First-principles data

When cadmium orthosilicate (space group Fddd) is calculated with revTPSS, the C33 is 268 GPa, the C44 is 22.5 GPa and the C66 is 38.1 GPa.
As measured, Be (P63/mmc) has a C33 of 336.4 GPa (single crystal, 298 K, adiabatic), a C44 of 162.5 GPa (single crystal, 298 K, adiabatic) and a C66 of 135.3 GPa (hexagonal). When beryllium (space group P6₃/mmc) is calculated with rVV10, the C33 is 398 GPa, the C44 is 167 GPa and the C66 is 146 GPa.